First-principles data

Task: estimate the r2SCAN+rVV10 result for an interstitial O at the 180° domain wall on (010) in polar orthorhombic (Pca21) HfO2 (tetragonal order parameter of opposite sign on the two sides, polar layers in registry, local Pbca stacking, charge q = -2, defect at (0, 0, 0.5) referred to the nonpolar parent cell, 53 Å² of wall per defect) (remark: not checked against measurements; the defect partly reverses its neighbours; the defect changes its form as the wall passes; a layer can be half reversed, so the wall's places are only nominal; the extra O can hold its layer partly reversed; uncorrected for its images' field, which can attract the wall).
Answer: defect–wall interaction energy, with attraction counted as positive 0.018 eV

Task: estimate the r2SCAN on r2SCAN+rVV10 geometries result for Hf on the Zr sublattice at the 180° domain boundary on (010) in polar orthorhombic Hf0.5Zr0.5O2 (Pca2_1, No. 29) (tetragonal motif maintained, polar layers lined up, layer-by-layer cation alternation along the c axis, 0 charge state, defect at x = 0.5, y = 0, z = 0.5 of the nonpolar parent cell, 1 defect per 53 Å² of domain wall) (remark: not checked against measurements).
Answer: defect–wall interaction energy, with attraction counted as positive -0.001 eV and absolute difference in defect energy between the two domains 0.001 eV